Calculated properties

HSE06 hybrid DFT predicts that SrCa(OH)₂Br₂ (P3m1) has a theoretical minimum direct band gap of 5.73 eV, a theoretical energy gap including spin-orbit interaction of 5.56 eV and a theoretical min. direct gap (incl. SOC) of 5.56 eV.